We ran DFT-r2SCAN on a sheet of Mo4Te5Se3 (remark: doubtful) and found that its E_vac − E_VBM is 5.24 eV.

When Cd2In2AlGaO8 [R3m] is calculated with MACE-MPA-0 (machine-learned potential), the volume per atom is 13.0 Å³ per atom.

When an InAl2As3(11-20) slab [P3m1] (8.2 Å thick film) is calculated with DFT-PBE, the conduction band minimum below the vacuum level is 4.00 eV.

We ran HSE06@PBE on Li3PS2Se2 [Fmm2] and found that its calculated widest gap in the density of states around EF is 3.244 eV and its calculated ε(lowest unoccupied) − ε(highest occupied) is 3.244 eV.

We ran DFT-r2SCAN on a two-dimensional structure of W2Mo2SeS3Te4 (remark: doubtful) and found that its conduction band minimum below the vacuum level is 4.61 eV.

We ran rVV10 on SnSb2Se2Te2 [R3m] and found that its lattice parameter a is 4.294 Å, its c-axis lattice parameter is 41.24 Å, its density is 5.866 g/cm3, its average nearest-neighbor distance ⟨dNN⟩ is 2.983 Å and its mean interlayer d-spacing is 13.75 Å.

When CaZnBr4 [C2/m] is calculated with PBE+D3(BJ), the density is 4.143 g/cm3, the average nearest-neighbor distance ⟨dNN⟩ is 2.694 Å and the Ca–neighbour distance averaged over the 6 closest atoms is 2.865 Å.

We ran DFT-PBEsol on GeWO5 [Pmma] and found that its density is 6.588 g/cm3, its average nearest-neighbor distance ⟨dNN⟩ is 1.839 Å, its lattice parameter a is 7.391 Å, its cell length b is 3.638 Å, its c-axis lattice parameter is 6.308 Å and its Ge–neighbour distance averaged over the 7 closest atoms is 2.247 Å.

We ran DFT-PBEsol on Sn2GeSeTe2 [P3m1] and found that its volume per atom is 27.7 Å³ per atom.

We ran MACE-MPA-0 (machine-learned potential) on BaCd3O4 [Pm-3m] and found that its compression modulus is 109 GPa.

When MoV3O8 [Cm] is calculated with SevenNet-0 (machine-learned potential), the compression modulus is 117 GPa.

When the (0 0 1) face of EuS (europium monosulfide) [Fm-3m] (11.4 Å thick film) is calculated with DFT-PBEsol, the net spin moment is 3.47 μ_B/atom.

We ran DFT-r2SCAN on Ba2SrCa15 [C2/m] and found that its heat of formation is 0.02 eV/atom.

We ran MACE-MPA-0 (machine-learned potential) on a WGeSi(0 1 0) slab [Cm] (4.6 Å thick film) and found that its surface energy σ is 1.47 J/m^2.

When a neutral O interstitial in hcp Al [P63/mmc] (36-atom cell, from the pure elements) is calculated with DFT-PBE (remark: doubtful: it includes the strain energy of another functional's geometry), the defect formation energy is -3.13 eV.

When neutral v_In in In2GaAlO6 [P-6m2] (30-atom cell, chemical potentials of the pure elements) is calculated with DFT-PBEsol (remark: doubtful), the defect formation energy is 8.94 eV.

When a two-dimensional structure of W2Te3S is calculated with DFT-HSE06, the calculated VBM–CBM gap is 1.67 eV.

We ran PBE+D3(BJ) on a two-dimensional structure of VSnS4 [P2/m] (layer number N = 1) and found that its electron work function is 5.94 eV.

When As_Ge (site 4 of 5) in PbGe7 [Pmm2] (sublattice concentration 1/28) is calculated with DFT-PBEsol, the DOS within ~0.4 eV of EF is 0.145 states/eV per atom.

We ran DFT-PBEsol on neutral S_Ag (3-fold site) in Ag2S (silver(I) sulfide) [Cmcm] (24-atom simulation cell, -1% equibiaxial strain parallel to (001)) and found that its average outward breathing displacement of the defect's nearest neighbours is -0.034 Å and its max. displacement of host atoms is 0.285 Å.

When a two-dimensional structure of SnSTe [P3m1] (5-layer slab) is calculated with rev-vdW-DF2 (remark: doubtful), the electron work function is 5.75 eV.

When IrWO5 [Amm2] is calculated with SevenNet-l3i5 (machine-learned potential), the volume per atom is 13.5 Å³ per atom.

We ran DFT-PBE on Sc substituting for Ti (next to 6 Se) in Ti2SSe3 [P3m1] (1 in 8) (remark: doubtful: it includes the strain energy of another functional's geometry) and found that its ΔE_sub is -0.17 eV.

We ran PBE0@PBE on BaHgO2 [R-3m] and found that its calculated minimum direct band gap is 4.994 eV.